Formula & Symmetry & Functional & Remark & Energy of formation [eV/atom] \\
\hline
W4Pd & Fmmm & DFT-PBEsol & - & 0.05 \\
Hg2SiTe4 & Aem2 & TM & doubtful: it includes the strain energy of another functional's geometry & -0.03 \\
Ba6NiCu & P-31c & DFT (LDA) & - & 0.02 \\
ordered HgS0.5Te0.5 & R3m & DFT-PBEsol & - & -0.11 \\
Ti3NO2 & P-3m1 & DFT-HSE06 & - & -2.21 \\
ordered Sn0.5Ge0.2Si0.3 & Imm2 & DFT-PBEsol & - & 0.11 \\
HfTiSi & P4/nmm & DFT-PBEsol & - & -0.46 \\
platinum monoboride (PtB) & I41/amd & DFT-HSE06 & - & 0.07 \\